[PBEsol+DMFT] Ru5Ir2Ni [R-3m], on the lattice of Ru5Co2Ni: computed band gap Eg = 0.0 eV
[r²SCAN0] InSeCl7 [P1, no. 1], pressurized to 1 GPa: computed band gap Eg = 5.2 eV
[r²SCANh] ordered Cd0.4Hg0.6Se0.4Te0.2S0.4 [Pm, no. 6], pressurized to 1.5 GPa (remark: doubtful): computed band gap Eg = 0.2 eV
[HSE] PbGe3C2 [P3m1, no. 156], -0.75% biaxial strain parallel to (11-20): computed band gap Eg = 0.0 eV